Simulation summary

At the transition-state theory on RPBE level, a single Mo adatom on Cu(100) with Zr in a quarter of its top layer (remark: not checked against measurements; the adatom is metastable, as it's lower once it enters or rearranges the surface; functionals disagree on its spin; the added element's arrangement is assumed; the prefactor is assumed, and may be tenfold off) shows a rate constant k_hop(25 °C) per path, easiest direction of 9.8e+08 s⁻¹, a rate constant k_hop(100 °C) per path, easiest direction of 7.1e+09 s⁻¹, a rate constant k_hop(250 °C) per path, easiest direction of 7.4e+10 s⁻¹ and a rate constant k_hop(400 °C) per path, easiest direction of 2.9e+11 s⁻¹.